Computed values

Calculations on (cyclopentadienyl)tris(dimethylamido)hafnium adsorbed on a full inhibitor layer of 1-hexyne (bound by BuCCH + OH* → C6H9* + H2O; 5.0 per nm²) on a-HfO₂ (6.7 OH/nm²) (1.19 nm² of surface per supercell) with transition-state theory on HSE06-D3(BJ)//r²SCAN+rVV10 (remark: not checked against measurements; one patch of a glass that a learned potential made; with estimated vibrations) yield an Arrhenius parameter Ea of molecular desorption at 250 °C of 0.71 eV, a log10 k_des (k_des in s⁻¹) for desorption of the intact molecule at 150 °C of 10.6 and a log10 k_des (k_des in s⁻¹) for desorption of the intact molecule at 250 °C of 12.3.